First-principles data

PBEsol+DMFT gives NbHf$_3$N (Pm-3m) a maximum dynamically screened moment of a d shell in the paramagnetic state of 0.106 μB, an instantaneous d-shell moment (maximum over sites) of 1.761 μB and a quasiparticle mass enhancement of 1.052. PBEsol+DMFT gives Cd$_8$NbMn$_3$ (P3m1) (at a pressure of 10 GPa) a maximum dynamically screened moment of a d shell in the paramagnetic state of 3.707 μB and an instantaneous d-shell moment (maximum over sites) of 3.779 μB.